Na4I3Br (Pm-3m, No. 221) was studied in r2SCAN+rVV10, where its E_form equals -1.54 eV/atom.

Within r²SCAN, Ti3AlH (Pm-3m) is found to have an E_form of -0.41 eV/atom.